First-principles data

We ran r2SCAN+rVV10 on AgInGeSe4 (I-4) and found that its distance to the next valence band is 0.00 eV.